Simulation summary

We ran DFT (PBEsol) on Ga₄SbN₃ [No. 215] and found that its mass density is 6.137 g/cm^3, its average distance from each atom to its closest neighbor is 2.102 angstrom, its lattice parameter a is 4.929 angstrom and its mean bond length between the Sb site and its 4 nearest neighbours is 2.422 angstrom.
We ran DFT-LDA on the hafnium titanium boride HfTiB₂ [No. 11] and found that its incompressibility is 223 GPa.